Crystal  System  Theory  Remark  Result
heavily doped SiGe (F-43m) with 3.7% substitution of Ge by Al ([Al] = 8.7×10²⁰ cm⁻³)  ordered alloy, periodic array of neutral dopants, at the undoped r2SCAN lattice, no spin-orbit coupling  TASK on r2SCAN geometries  not checked against measurements  VBM energy of the doped crystal relative to the pristine VBM, after alignment at the host cores 0.135 eV; Bloch character retained by the valence band edge 95 %; Al contribution to the valence band maximum 2.8 %; ΔE<sub>CBM</sub> (doped minus undoped, host cores aligned) 0.063 eV; Bloch character retained by the conduction band edge 99 %; Al character at the bottom of the conduction band 1.0 %
4H-SiC (P63mc) with As on 0.781% of the C sites (3.8×10²⁰ cm⁻³)  periodic array of neutral dopants, site beside 4 Si (hexagonal), at the undoped r2SCAN lattice, site symmetry 3m, no spin-orbit coupling  TASK on r2SCAN geometries  not checked against measurements; another form is close in energy, and other methods may prefer it  VBM energy of the doped crystal relative to the pristine VBM, after alignment at the host cores 0.014 eV; Bloch character retained by the valence band edge 98 %; As contribution to the valence band maximum 1.9 %; ΔE<sub>CBM</sub> (doped minus undoped, host cores aligned) -0.064 eV; Bloch character retained by the conduction band edge 93 %; As character at the bottom of the conduction band 1.0 %
C2/m β-Ga<sub>2</sub>O<sub>3</sub> with 1.67% In substitution on the Ga sublattice (6.3×10²⁰ dopants/cm³)  periodic array of neutral dopants, site beside 6 O, at the undoped r2SCAN lattice, no spin-orbit coupling  LAK on r2SCAN geometries  not checked against measurements  VBM energy of the doped crystal relative to the pristine VBM, after alignment at the host cores -0.006 eV; Bloch character retained by the valence band edge 99 %; In contribution to the valence band maximum 0.2 %; ΔE<sub>CBM</sub> (doped minus undoped, host cores aligned) 0.007 eV; Bloch character retained by the conduction band edge 100 %; In character at the bottom of the conduction band 1.5 %
C2/m β-Ga<sub>2</sub>O<sub>3</sub> with 2.5% Ta substitution on the Ga sublattice (9.5×10²⁰ dopants/cm³)  periodic array of neutral dopants, site beside 6 O, at the undoped r2SCAN lattice, no spin-orbit coupling  LAK on r2SCAN geometries  not checked against measurements  VBM energy of the doped crystal relative to the pristine VBM, after alignment at the host cores -0.045 eV; Bloch character retained by the valence band edge 96 %; Ta contribution to the valence band maximum 0.0 %; minority-minus-majority spin splitting of the valence band maximum (VBM) 0.001 eV; ΔE<sub>CBM</sub> (doped minus undoped, host cores aligned) -0.025 eV; Bloch character retained by the conduction band edge 59 %
InGaZnO4 (R3m) with Zr on 25% of the In sites (3.1×10²¹ cm⁻³)  crystal with Ga and Zn in separate layers, periodic array of neutral dopants, at the undoped r2SCAN lattice, no spin-orbit coupling  r2SCAN  not checked against measurements  VBM energy of the doped crystal relative to the pristine VBM, after alignment at the host cores -0.017 eV; Bloch character retained by the valence band edge 98 %; Zr contribution to the valence band maximum 0.0 %; ΔE<sub>CBM</sub> (doped minus undoped, host cores aligned) 0.160 eV; Bloch character retained by the conduction band edge 93 %; Zr character at the bottom of the conduction band 1.7 %
heavily doped GaAs (F-43m) with 3.12% substitution of As by C ([C] = 6.9×10²⁰ cm⁻³)  periodic array of neutral dopants, at the undoped r2SCAN lattice, no spin-orbit coupling  r2SCAN  not checked against measurements  VBM energy of the doped crystal relative to the pristine VBM, after alignment at the host cores 0.028 eV; Bloch character retained by the valence band edge 98 %; C contribution to the valence band maximum 1.7 %; ΔE<sub>CBM</sub> (doped minus undoped, host cores aligned) -0.134 eV; Bloch character retained by the conduction band edge 86 %; C character at the bottom of the conduction band 3.4 %
SiGe (F-43m) with C on 1.56% of the Ge sites (3.7×10²⁰ cm⁻³)  ordered alloy, periodic array of neutral dopants, at the undoped r2SCAN lattice, no spin-orbit coupling  LAK on r2SCAN geometries  not checked against measurements  VBM energy of the doped crystal relative to the pristine VBM, after alignment at the host cores -0.005 eV; Bloch character retained by the valence band edge 98 %; C contribution to the valence band maximum 0.5 %; ΔE<sub>CBM</sub> (doped minus undoped, host cores aligned) -0.029 eV; Bloch character retained by the conduction band edge 90 %; C character at the bottom of the conduction band 1.5 %
Si<sub>3</sub>Ge (P-4m2) doped with arsenic to 2.5×10²⁰ cm⁻³ (2.08% of the germanium sites)  ordered alloy, periodic array of neutral dopants, at the undoped r2SCAN lattice, no spin-orbit coupling  r2SCAN  not checked against measurements  VBM energy of the doped crystal relative to the pristine VBM, after alignment at the host cores -0.015 eV; Bloch character retained by the valence band edge 98 %; As contribution to the valence band maximum 0.3 %; ΔE<sub>CBM</sub> (doped minus undoped, host cores aligned) -0.053 eV; Bloch character retained by the conduction band edge 96 %; As character at the bottom of the conduction band 2.8 %
β-Ga2O3 (C2/m) with Ta on 4.17% of the Ga sites (1.6×10²¹ cm⁻³)  periodic array of neutral dopants, site beside 6 O, at the undoped r2SCAN lattice, no spin-orbit coupling  LAK on r2SCAN geometries  not checked against measurements  VBM energy of the doped crystal relative to the pristine VBM, after alignment at the host cores -0.078 eV; Bloch character retained by the valence band edge 94 %; Ta contribution to the valence band maximum 0.0 %; minority-minus-majority spin splitting of the valence band maximum (VBM) 0.001 eV; ΔE<sub>CBM</sub> (doped minus undoped, host cores aligned) -0.022 eV; Bloch character retained by the conduction band edge 56 %
Ta-doped β-Ga<sub>2</sub>O<sub>3</sub> (C2/m, 8.33% of Ga sites substituted, 3.2×10²¹ cm⁻³)  periodic array of neutral dopants, site beside 6 O, at the undoped r2SCAN lattice, no spin-orbit coupling  r2SCAN  not checked against measurements; dopant states pin the Fermi level, so the carrier count is an estimate  VBM energy of the doped crystal relative to the pristine VBM, after alignment at the host cores -0.157 eV; Bloch character retained by the valence band edge 92 %; Ta contribution to the valence band maximum 0.2 %; minority-minus-majority spin splitting of the valence band maximum (VBM) 0.006 eV; ΔE<sub>CBM</sub> (doped minus undoped, host cores aligned) 0.048 eV; Bloch character retained by the conduction band edge 84 %
heavily aluminum-doped 3C-SiC (F-43m, doping concentration 1.5×10²¹ cm⁻³, 3.12% Si-site substitution)  periodic array of neutral dopants, at the undoped r2SCAN lattice, no spin-orbit coupling  TASK on r2SCAN geometries  not checked against measurements  VBM energy of the doped crystal relative to the pristine VBM, after alignment at the host cores 0.090 eV; Bloch character retained by the valence band edge 95 %; Al contribution to the valence band maximum 1.8 %; ΔE<sub>CBM</sub> (doped minus undoped, host cores aligned) 0.080 eV; Bloch character retained by the conduction band edge 99 %; Al character at the bottom of the conduction band 1.4 %
rhombohedral InGaZnO<sub>4</sub> (R3m) with Nb substituting for 11.1% of the In (1.4×10²¹ dopants per cm³)  crystal with Ga and Zn in separate layers, periodic array of neutral dopants, at the undoped r2SCAN lattice, site symmetry m, no spin-orbit coupling  HSE06 on r2SCAN geometries  not checked against measurements; another form is close in energy, and other methods may prefer it  VBM energy of the doped crystal relative to the pristine VBM, after alignment at the host cores 0.018 eV; Bloch character retained by the valence band edge 99 %; Nb contribution to the valence band maximum 0.1 %; minority-minus-majority spin splitting of the valence band maximum (VBM) 0.001 eV; ΔE<sub>CBM</sub> (doped minus undoped, host cores aligned) -0.039 eV; Bloch character retained by the conduction band edge 86 %
In<sub>2</sub>O<sub>3</sub>:Ti (Ia-3, 6.25% of In sites, [Ti] = 1.9×10²¹ cm⁻³)  periodic array of neutral dopants, site beside 6 O, at the undoped r2SCAN lattice, site symmetry 2, no spin-orbit coupling  HSE06 on r2SCAN geometries  not checked against measurements; another form is close in energy, and other methods may prefer it  VBM energy of the doped crystal relative to the pristine VBM, after alignment at the host cores -0.064 eV; Bloch character retained by the valence band edge 86 %; Ti contribution to the valence band maximum 0.1 %; ΔE<sub>CBM</sub> (doped minus undoped, host cores aligned) -0.062 eV; Bloch character retained by the conduction band edge 96 %; Ti character at the bottom of the conduction band 1.0 %
Fd-3m Ge_(1−x)Al_x with x = 1.56% (6.8×10²⁰ substitutional Al atoms per cm³)  periodic array of neutral dopants, at the undoped r2SCAN lattice, no spin-orbit coupling, conduction band edge taken at L  TASK on r2SCAN geometries  not checked against measurements  VBM energy of the doped crystal relative to the pristine VBM, after alignment at the host cores 0.078 eV; Bloch character retained by the valence band edge 98 %; Al contribution to the valence band maximum 1.2 %; ΔE<sub>CBM</sub> (doped minus undoped, host cores aligned) 0.070 eV; Bloch character retained by the conduction band edge 96 %; Al character at the bottom of the conduction band 0.5 %
Fd-3m Ge_(1−x)Sn_x with x = 1.56% (6.8×10²⁰ substitutional Sn atoms per cm³)  periodic array of neutral dopants, at the undoped r2SCAN lattice, no spin-orbit coupling, conduction band edge taken at L  HSE06 on r2SCAN geometries  not checked against measurements  VBM energy of the doped crystal relative to the pristine VBM, after alignment at the host cores 0.020 eV; Bloch character retained by the valence band edge 99 %; Sn contribution to the valence band maximum 2.4 %; ΔE<sub>CBM</sub> (doped minus undoped, host cores aligned) 0.018 eV; Bloch character retained by the conduction band edge 98 %; Sn character at the bottom of the conduction band 1.0 %
heavily doped SiGe (F-43m) with 3.7% substitution of Ge by Ga ([Ga] = 8.7×10²⁰ cm⁻³)  ordered alloy, periodic array of neutral dopants, at the undoped r2SCAN lattice, no spin-orbit coupling  TASK on r2SCAN geometries  not checked against measurements  VBM energy of the doped crystal relative to the pristine VBM, after alignment at the host cores 0.144 eV; Bloch character retained by the valence band edge 95 %; Ga contribution to the valence band maximum 4.9 %; ΔE<sub>CBM</sub> (doped minus undoped, host cores aligned) 0.070 eV; Bloch character retained by the conduction band edge 99 %; Ga character at the bottom of the conduction band 1.2 %
rhombohedral InGaZnO<sub>4</sub> (R3m) with Al substituting for 11.1% of the In (1.4×10²¹ dopants per cm³)  crystal with Ga and Zn in separate layers, periodic array of neutral dopants, at the undoped r2SCAN lattice, no spin-orbit coupling  r2SCAN  not checked against measurements  VBM energy of the doped crystal relative to the pristine VBM, after alignment at the host cores 0.013 eV; Bloch character retained by the valence band edge 98 %; Al contribution to the valence band maximum 0.0 %; ΔE<sub>CBM</sub> (doped minus undoped, host cores aligned) 0.022 eV; Bloch character retained by the conduction band edge 100 %; Al character at the bottom of the conduction band 1.1 %
InP (F-43m) with Te on 6.25% of the P sites (1.2×10²¹ cm⁻³)  periodic array of neutral dopants, at the undoped r2SCAN+rVV10 lattice, no spin-orbit coupling  LAK on r2SCAN geometries  not checked against measurements  VBM energy of the doped crystal relative to the pristine VBM, after alignment at the host cores -0.071 eV; Bloch character retained by the valence band edge 99 %; Te contribution to the valence band maximum 5.9 %; ΔE<sub>CBM</sub> (doped minus undoped, host cores aligned) -0.050 eV; Bloch character retained by the conduction band edge 92 %; Te character at the bottom of the conduction band 1.3 %
SnO2 (P42/mnm) with Zr on 2.08% of the Sn sites (5.7×10²⁰ cm⁻³)  periodic array of neutral dopants, at the undoped r2SCAN lattice, no spin-orbit coupling  TASK on r2SCAN geometries  not checked against measurements  VBM energy of the doped crystal relative to the pristine VBM, after alignment at the host cores -0.003 eV; Bloch character retained by the valence band edge 100 %; Zr contribution to the valence band maximum 0.0 %; ΔE<sub>CBM</sub> (doped minus undoped, host cores aligned) 0.092 eV; Bloch character retained by the conduction band edge 97 %; Zr character at the bottom of the conduction band 0.2 %
heavily tellurium-doped 3C-SiC (F-43m, doping concentration 1.5×10²¹ cm⁻³, 3.12% Si-site substitution)  periodic array of neutral dopants, at the undoped r2SCAN lattice, site symmetry -43m, no spin-orbit coupling  r2SCAN  not checked against measurements; another form is close in energy, and other methods may prefer it  VBM energy of the doped crystal relative to the pristine VBM, after alignment at the host cores -0.109 eV; Bloch character retained by the valence band edge 99 %; Te contribution to the valence band maximum 0.7 %; ΔE<sub>CBM</sub> (doped minus undoped, host cores aligned) -0.210 eV; Bloch character retained by the conduction band edge 98 %; Te character at the bottom of the conduction band 12 %
heavily doped InAs (F-43m) with 1.56% substitution of In by Mg ([Mg] = 2.8×10²⁰ cm⁻³)  periodic array of neutral dopants, at the undoped r2SCAN+rVV10 lattice, no spin-orbit coupling  TASK on r2SCAN geometries  not checked against measurements  VBM energy of the doped crystal relative to the pristine VBM, after alignment at the host cores 0.017 eV; Bloch character retained by the valence band edge 99 %; Mg contribution to the valence band maximum 0.1 %; ΔE<sub>CBM</sub> (doped minus undoped, host cores aligned) 0.057 eV; Bloch character retained by the conduction band edge 98 %; Mg character at the bottom of the conduction band 0.2 %
Nb-doped β-Ga<sub>2</sub>O<sub>3</sub> (C2/m, 8.33% of Ga sites substituted, 3.2×10²¹ cm⁻³)  periodic array of neutral dopants, site beside 6 O, at the undoped r2SCAN lattice, site symmetry m, no spin-orbit coupling  TASK on r2SCAN geometries  not checked against measurements; dopant states pin the Fermi level, so the carrier count is an estimate  VBM energy of the doped crystal relative to the pristine VBM, after alignment at the host cores -0.083 eV; Bloch character retained by the valence band edge 96 %; Nb contribution to the valence band maximum 0.2 %; minority-minus-majority spin splitting of the valence band maximum (VBM) 0.005 eV; ΔE<sub>CBM</sub> (doped minus undoped, host cores aligned) 0.236 eV; Bloch character retained by the conduction band edge 85 %
heavily doped GaAs (F-43m) with 3.12% substitution of Ga by Sn ([Sn] = 6.9×10²⁰ cm⁻³)  periodic array of neutral dopants, at the undoped r2SCAN lattice, no spin-orbit coupling  HSE06 on r2SCAN geometries  not checked against measurements  VBM energy of the doped crystal relative to the pristine VBM, after alignment at the host cores -0.045 eV; Bloch character retained by the valence band edge 100 %; Sn contribution to the valence band maximum 0.8 %; ΔE<sub>CBM</sub> (doped minus undoped, host cores aligned) -0.098 eV; Bloch character retained by the conduction band edge 92 %; Sn character at the bottom of the conduction band 4.8 %
4H-SiC:P (P63mc, [P] = 3.0×10²¹ cm⁻³, 6.25% of Si sites)  periodic array of neutral dopants, site beside 4 C (quasi-cubic), at the undoped r2SCAN lattice, site symmetry 3m, no spin-orbit coupling  TASK on r2SCAN geometries  not checked against measurements; another form is close in energy, and other methods may prefer it  VBM energy of the doped crystal relative to the pristine VBM, after alignment at the host cores -0.081 eV; Bloch character retained by the valence band edge 95 %; P contribution to the valence band maximum 1.0 %; ΔE<sub>CBM</sub> (doped minus undoped, host cores aligned) -0.176 eV; Bloch character retained by the conduction band edge 99 %; P character at the bottom of the conduction band 10 %
Ga-doped ZnO (P63mc, 2.78% of Zn sites substituted, 1.2×10²¹ cm⁻³)  periodic array of neutral dopants, at the undoped r2SCAN lattice, no spin-orbit coupling  LAK on r2SCAN geometries  not checked against measurements  VBM energy of the doped crystal relative to the pristine VBM, after alignment at the host cores -0.029 eV; Bloch character retained by the valence band edge 92 %; Ga contribution to the valence band maximum 0.1 %; ΔE<sub>CBM</sub> (doped minus undoped, host cores aligned) -0.085 eV; Bloch character retained by the conduction band edge 99 %; Ga character at the bottom of the conduction band 2.5 %
heavily tellurium-doped 3C-SiC (F-43m, doping concentration 1.8×10²¹ cm⁻³, 3.7% Si-site substitution)  periodic array of neutral dopants, at the undoped r2SCAN lattice, site symmetry -43m, no spin-orbit coupling  r2SCAN  not checked against measurements; another form is close in energy, and other methods may prefer it  VBM energy of the doped crystal relative to the pristine VBM, after alignment at the host cores -0.118 eV; Bloch character retained by the valence band edge 97 %; Te contribution to the valence band maximum 0.7 %; ΔE<sub>CBM</sub> (doped minus undoped, host cores aligned) -0.253 eV; Bloch character retained by the conduction band edge 97 %; Te character at the bottom of the conduction band 14 %
substitutional Si_(1−x)As_x (Fd-3m, x = 3.12%, [As] = 1.5×10²¹ cm⁻³)  periodic array of neutral dopants, at the undoped r2SCAN lattice, no spin-orbit coupling  LAK on r2SCAN geometries  not checked against measurements  VBM energy of the doped crystal relative to the pristine VBM, after alignment at the host cores -0.102 eV; Bloch character retained by the valence band edge 99 %; As contribution to the valence band maximum 3.0 %; ΔE<sub>CBM</sub> (doped minus undoped, host cores aligned) -0.116 eV; Bloch character retained by the conduction band edge 93 %; As character at the bottom of the conduction band 7.2 %
Fd-3m Si_(1−x)N_x with x = 1.56% (7.7×10²⁰ substitutional N atoms per cm³)  periodic array of neutral dopants, at the undoped r2SCAN lattice, site symmetry 3m, no spin-orbit coupling  r2SCAN  not checked against measurements; another form is close in energy, and other methods may prefer it  VBM energy of the doped crystal relative to the pristine VBM, after alignment at the host cores -0.032 eV; Bloch character retained by the valence band edge 89 %; N contribution to the valence band maximum 2.0 %; minority-minus-majority spin splitting of the valence band maximum (VBM) -0.013 eV; ΔE<sub>CBM</sub> (doped minus undoped, host cores aligned) -0.052 eV; Bloch character retained by the conduction band edge 51 %
SnO<sub>2</sub> (P42/mnm) heavily doped with H to 1.1×10²¹ cm⁻³ (2.08% substitution of O)  periodic array of neutral dopants, at the undoped r2SCAN lattice, no spin-orbit coupling  TASK on r2SCAN geometries  not checked against measurements  VBM energy of the doped crystal relative to the pristine VBM, after alignment at the host cores -0.052 eV; Bloch character retained by the valence band edge 95 %; H contribution to the valence band maximum 0.0 %; ΔE<sub>CBM</sub> (doped minus undoped, host cores aligned) 0.170 eV; Bloch character retained by the conduction band edge 95 %; H character at the bottom of the conduction band 1.8 %
rhombohedral InGaZnO<sub>4</sub> (R3m) with W substituting for 25% of the Ga (3.1×10²¹ dopants per cm³)  crystal with Ga and Zn in separate layers, periodic array of neutral dopants, at the undoped r2SCAN lattice, site symmetry m, no spin-orbit coupling  TASK on r2SCAN geometries  not checked against measurements; another form is close in energy, and other methods may prefer it; dopant states pin the Fermi level, so the carrier count is an estimate  VBM energy of the doped crystal relative to the pristine VBM, after alignment at the host cores -0.075 eV; Bloch character retained by the valence band edge 93 %; W contribution to the valence band maximum 1.1 %; minority-minus-majority spin splitting of the valence band maximum (VBM) 0.061 eV; ΔE<sub>CBM</sub> (doped minus undoped, host cores aligned) -0.229 eV; Bloch character retained by the conduction band edge 56 %
InGaZnO4 (R3m) with Be on 25% of the Zn sites (3.1×10²¹ cm⁻³)  crystal with Ga and Zn in separate layers, periodic array of neutral dopants, at the undoped r2SCAN lattice, no spin-orbit coupling  r2SCAN  not checked against measurements  VBM energy of the doped crystal relative to the pristine VBM, after alignment at the host cores -0.155 eV; Bloch character retained by the valence band edge 69 %; Be contribution to the valence band maximum 0.2 %; ΔE<sub>CBM</sub> (doped minus undoped, host cores aligned) 0.055 eV; Bloch character retained by the conduction band edge 99 %; Be character at the bottom of the conduction band 1.4 %
Si-doped β-Ga<sub>2</sub>O<sub>3</sub> (C2/m, 4.17% of Ga sites substituted, 1.6×10²¹ cm⁻³)  periodic array of neutral dopants, site beside 4 O, at the undoped r2SCAN lattice, site symmetry m, no spin-orbit coupling  HSE06 on r2SCAN geometries  not checked against measurements  VBM energy of the doped crystal relative to the pristine VBM, after alignment at the host cores -0.047 eV; Bloch character retained by the valence band edge 94 %; Si contribution to the valence band maximum 0.1 %; ΔE<sub>CBM</sub> (doped minus undoped, host cores aligned) -0.214 eV; Bloch character retained by the conduction band edge 99 %; Si character at the bottom of the conduction band 1.1 %